First-principles data

crystal	case	functional	ΔE for anion relaxation from the neutral equilibrium structure [eV]
gaseous Cr(CO)4(NMe3)	name: tetracarbonyl(trimethylamine)chromium	ωB97M-V//ωB97X-D3(BJ)	-0.28
gaseous CoF(iPr-amd)	name: (N,N'-diisopropylacetamidinato)fluorocobalt	ωB97M-V//ωB97X-D3(BJ)	-0.37